DFT (PBEsol) predicts that Ga$_{3}$In$_{2}$Sb$_{5}$ (No. 119) has a formation energy per atom of -0.1 eV/atom. hybrid DFT (HSE06) predicts that GeIn$_{4}$SSb$_{2}$ (No. 121) has a mean atomic volume of 31 Å³/atom. HISS gives AlZr$_{2}$ (No. 140) (same cell size and shape as Zr$_{2}$Si) a N(E) within ~0.2 eV of E$_{F}$ of 0.661 states/eV per atom. In experiments on O3SrTi (Pm-3m), the refractive index is 2.49 (average index). In experiments on O3SrTi (perovskite, Pm-3m), the electronic permittivity is 5.2. DFT (r2SCAN) gives O$_{3}$SrTi (No. 74) a mean clamped-ion dielectric constant of 5.645 and a directionally averaged long-wavelength refractive index of 2.376. SevenNet-l3i5 (machine-learned potential) predicts that Mn3FeNi2 (P4/mmm) (+3% biaxial strain in the (110) plane, other dimensions held) (remark: doubtful: it relaxed to a cell whose proportions differ from the given one's by over 8%; without LO-TO splitting) has an ω$_{max}$(Γ) of 247 cm-1. DFT (LDA) gives Ni$_{3}$PdV$_{2}$ (No. 25) a computed E$_{gap}$ of 0.0 eV. DFT (r2SCAN) gives CCuNSe (No. 186) a mean atomic volume of 20 Å³/atom. hybrid DFT (HSE06) predicts that Cs$_{3}$FH$_{2}$ (No. 71) has a formation energy per atom of -1.0 eV/atom. DFT (PBEsol) gives Al$_{3}$Au$_{2}$Sr (No. 191) a formation energy per atom of -0.6 eV/atom. DFT (PBEsol) predicts that N$_{4}$NbTiV$_{2}$ (No. 156) has a lowest zone-center optical phonon frequency (negative if imaginary) of 131.2 cm-1, a phonon-limited basal-plane resistivity at 300 K of 70.45 μΩ-cm, a phonon-induced electrical resistivity in the c direction at 300 K of 15.08 μΩ-cm, a dimensionless electron–phonon coupling λ$_{el}$-ph of 0.640 and an electron MFP at 300 K of 4.114 nm. hybrid DFT (HSE06) predicts that Al$_{4}$GaN$_{5}$ (No. 71) (biaxial ε$_{∥}$ = -2.4%, (001) plane) has a computed lowest direct band-gap energy E$_{dir}$ of 4.666 eV. DFT (PBEsol) predicts that Sb$_{2}$Se$_{3}$Sn$_{2}$Te$_{2}$ (No. 8) (remark: doubtful: the cell and its end members may not have kept one structure) has a mixing enthalpy with respect to Cm Sn$_{2}$Sb$_{2}$Se$_{5}$ and Cm Sn$_{2}$Sb$_{2}$Te$_{5}$ of 19.72 meV atom⁻¹. LAK predicts that Br$_{6}$RbScZn (No. 149) has a computed lowest direct band-gap energy E$_{dir}$ of 3.575 eV. hybrid DFT (HSE06) gives B$_{2}$GaP$_{3}$ (No. 156) a single-crystal elastic constant C13 of 49.26 GPa, a single-crystal elastic constant C33 of 340.8 GPa, a single-crystal elastic constant C44 of 94.68 GPa, a Poisson's ratio ν$_{H}$ in the Hill approximation of 0.178, a Vickers hardness H$_{V}$ from an empirical formula of 16.16 GPa and a longitudinal acoustic velocity (polycrystalline average) of 8.745 km/s. DFT (PBEsol) gives Cd$_{3}$MgS$_{3}$Te (No. 31) (same cell size and shape as MgHg$_{3}$S$_{3}$Te) (remark: without LO-TO splitting) an ω$_{max}$(Γ) of 327 cm-1. DFT (LDA) gives TiPt5P (P4/mmm) (+2.25% shear strain between [110] and [001]) a N(E) within ~0.2 eV of E$_{F}$ of 0.612 states/eV per atom, a strain energy E$_{s}$ of 1.631 meV atom⁻¹ and a shear stress of 1.579 GPa.